Within r2SCAN+rVV10, MgPdZn2 [Fm-3m] is found to have an average volume per atom of 14.7 Å³/atom.